DFT results

HSE06 hybrid DFT gives Sn on As's site in Al2SbAs [P-4m2] (an ordered alloy) (remark: not checked against measurements) a zero phonon line (electron capture at charge 0) of 1.01 eV, a relaxation energy (electron capture at charge 0) of 0.24 eV, a mean phonon energy (electron capture at charge 0) of 33 meV, a lower bound on the Huang Rhys factor (electron capture at charge 0) of 7.4, a classical barrier to nonradiative capture (electron capture at charge 0) of 0.60 eV and an emission peak if radiative (electron capture at charge 0) of 0.77 eV.